First-principles data

cubic Cu (Fm-3m), B-N interstitial pair, 108-atom host supercell / RPBE on rescaled r2SCAN geometries (remark: not checked against measurements; the lone B has another site of nearly the same energy; only an order of magnitude, with no vibrational entropy) / common logarithm of the equilibrium pair formation constant at 100 °C (pairs over the product of unbound solutes, each normalised per host atom, at infinite dilution) 8.3 / common logarithm of the equilibrium pair formation constant at 400 °C (pairs over the product of unbound solutes, each normalised per host atom, at infinite dilution) 5.0